{"formula": "alpha-cristobalite SiO₂ (101) surface carrying 4.9 × 10¹⁴ single silanols/cm²", "case": "band of the antisymmetric O-H stretch of hydrogen-bonded OH2 bonded to La (one mode per cell) at the reacting site before the step La-O-H* + HfCl4 → La-O-HfCl3* + HCl (earlier: LaCp3 binds at O-H and loses Cp as CpH, then H2O replaces the grafted group's Cp with OH, releasing CpH (twice)), cell area 1.6 nm²", "xc": "GGA-PBEsol", "remark": "not checked against measurements; other bonds also changed, which the equation doesn't show", "IR intensity per cell with the field normal to the surface [km/mol]": 0.4}
{"formula": "clean Si0.25Ge0.75(001)-2×1", "case": "band of the umbrella of CH3 bonded to Si (one mode per cell) at the reacting site after the step SiH3CH3(g) → SiH2CH3* + H* (at the two atoms of one dimer (bare Si and bare Si)), 2.5 nm² cell", "xc": "rev-vdW-DF2", "remark": "not checked against measurements; the product may have lower forms", "IR intensity per cell with the field normal to the surface [km/mol]": 0.1}
{"formula": "bare (110)-oriented W", "case": "band of the C-H stretch of CH3 bonded to Si and W (mixed with the antisymmetric C-H stretch of CH3 bonded to N; the higher in wavenumber of 2 such; 2 modes per cell) at the reacting site after the step SiMe3(NMe2) → SiMe3* + NMe2*, cell area 1.1 nm²", "xc": "GGA-PBEsol", "remark": "not checked against measurements; the product may have lower forms", "IR intensity per cell with the field normal to the surface [km/mol]": 3.8}
{"formula": "β-Si3N4(0001) with 6.0 NH2 and 6.0 NH per nm²", "case": "band of the wag of NH2 bonded to Hf and Si (mixed with the skeletal bend at Si bonded to four N; the lower in wavenumber of 2 such; one mode per cell) at the reacting site before the step N-H* + N-Hf(NH2)3* → (N)2Hf(NH2)2* + NH3 (earlier: HfCl4 binds at N-H and loses Cl as HCl, then NH3 replaces the grafted group's Cl with NH2, releasing HCl (three times)), 1.5 nm² cell", "xc": "rev-vdW-DF2", "remark": "not checked against measurements; less sure, as it couples to atoms that were held", "IR intensity per cell with the field normal to the surface [km/mol]": 5.0}
{"formula": "a-Al₂O₃ terminated by OH at an areal density of 7.2 nm⁻²", "case": "band of the O-H stretch of OH bonded to Al and Hf (one mode per cell) at the reacting site after the step O-H* + HfCl4 → O-HfCl3* + HCl, cell area 1.1 nm²", "xc": "rev-vdW-DF2", "remark": "not checked against measurements; one small patch, and a learned potential made the glass; other bonds also changed, which the equation doesn't show; the product may have lower forms", "IR intensity per cell with the field normal to the surface [km/mol]": 26}
{"formula": "otherwise clean Si(111)-2×2 with adatoms", "case": "band of the Si-Cl stretch of Cl bonded to Si (mixed with the motion of the slab's own bonds; one mode per cell) at the reacting site before the step Cl* + H* → HCl(g) (at an adatom and the nearest rest atom (Si-Cl and Ge-H)), cell area 1.5 nm²", "xc": "GGA-PBEsol", "remark": "not checked against measurements; rough, from few k-points", "IR intensity per cell summed over both in-plane directions [km/mol]": 0.5}
{"formula": "bare (110)-oriented Mo", "case": "band of the C-H stretch of CH3 bonded to C (the higher in wavenumber of 2 such; one mode per cell) at the reacting site after the step ZnEt2 → ZnEt* + Et*, cell area 1.1 nm²", "xc": "rev-vdW-DF2", "remark": "not checked against measurements; the product may have lower forms", "IR intensity per cell with the field normal to the surface [km/mol]": 3.5}
{"formula": "AlN(101̄0) surface with each top-layer Al capped by one NH₂ and each top-layer N by one H", "case": "band of the Al-N stretch of NH2 bonded to Al and Hf (2 modes per cell) at the reacting site after the step N-H* + N-Hf(NH2)3* → (N)2Hf(NH2)2* + NH3 (earlier: HfCl4 binds at N-H and loses Cl as HCl, then NH3 replaces the grafted group's Cl with NH2, releasing HCl (three times)), cell area 0.9 nm²", "xc": "GGA-PBEsol", "remark": "not checked against measurements; the product may have lower forms", "IR intensity per cell with the field normal to the surface [km/mol]": 7.9}
{"formula": "hydroxylated monoclinic HfO₂(1̄11) slab carrying 2.3 bridging and 2.3 terminal OH groups per square nanometer", "case": "band of the Al-O stretch of O bonded to Al and two Hf (mixed with the skeletal bend at Hf bonded to six O; one mode per cell) at the reacting site after the step O-H* + AlEt3 → O-AlEt2* + C2H6, cell area 1.3 nm²", "xc": "rev-vdW-DF2", "remark": "not checked against measurements; the product may have lower forms", "IR intensity per cell with the field normal to the surface [km/mol]": 100}
{"formula": "H₂S/zb-ZnS(110) (one molecule per top-layer Zn, 1/3 dissociated into SH and H)", "case": "band of the scissor of SH2 bonded to Zn (2 modes per cell) at the reacting site after the step S-H* + HfCl4 → S-HfCl3* + HCl, cell area 1.2 nm²", "xc": "rev-vdW-DF2", "remark": "not checked against measurements; the product may have lower forms", "IR intensity per cell with the field normal to the surface [km/mol]": 0.5}
{"formula": "p(2×2)-O on Ru(0001) at a quarter monolayer in hcp hollows", "case": "band of the C-H stretch of CH3 bonded to C (the lower in wavenumber of 2 such; one mode per cell) at the reacting site after the step ZnEt2 → ZnEt* + Et*, cell area 1.0 nm²", "xc": "r²SCAN+rVV10", "remark": "not checked against measurements; the product may have lower forms", "IR intensity per cell with the field normal to the surface [km/mol]": 11}
{"formula": "a-InGaZnO₄ terminated by OH at an areal density of 6.9 nm⁻²", "case": "band of the bend of OH bonded to Ga and In (the lower in wavenumber of 2 such; one mode per cell) at the reacting site before the step O-GaMe2* + H2O → O-GaMe(OH)* + CH4 (earlier: GaMe3 binds at O-H and loses Me as CH4), cell area 1.2 nm²", "xc": "rev-vdW-DF2", "remark": "not checked against measurements; one small patch, and a learned potential made the glass", "IR intensity per cell with the field normal to the surface [km/mol]": 0.8}
{"formula": "Ge(100)-(2×1), with one OH and one H on each dimer, and every OH on the same side of the row", "case": "band of the bend of GeH bonded to three Ge (2 modes per cell) at the reacting site before the step O-H* + Hf(NMe2)4 → O-Hf(NMe2)3* + HNMe2, 1.3 nm² cell", "xc": "rev-vdW-DF2", "remark": "not checked against measurements", "IR intensity per cell with the field normal to the surface [km/mol]": 0.4}
{"formula": "Si₀.₅Ge₀.₅(100) dimer row with OH on Si and H on Ge in every dimer, alternating side to side", "case": "band of the antisymmetric C-H stretch of CH3 bonded to N (the higher in wavenumber of 2 such; 3 modes per cell) at the reacting site after the step O-H* + Hf(NMe2)4 → O-Hf(NMe2)3* + HNMe2, cell area 1.2 nm²", "xc": "r²SCAN+rVV10", "remark": "not checked against measurements; one random arrangement of the alloy; the product may have lower forms", "IR intensity per cell with the field normal to the surface [km/mol]": 6.9}
{"formula": "bare (0001)-oriented Co", "case": "band of the bend of NH bonded to C and two Co (the 3rd highest in wavenumber of 3 such; one mode per cell) at the reacting site after the step aniline → NHPh* + H* (aniline dissociates at a bond to H), cell area 0.8 nm²", "xc": "r²SCAN+rVV10", "remark": "not checked against measurements; the product may have lower forms", "IR intensity per cell with the field normal to the surface [km/mol]": 5.0}
{"formula": "bare (111)-oriented Rh", "case": "band of the antisymmetric In-C stretch of CH3 bonded to In (one mode per cell) at the reacting site after the step InMe3 → InMe2* + Me*, cell area 1.0 nm²", "xc": "GGA-PBEsol", "remark": "not checked against measurements; the product may have lower forms", "IR intensity per cell with the field normal to the surface [km/mol]": 1.6}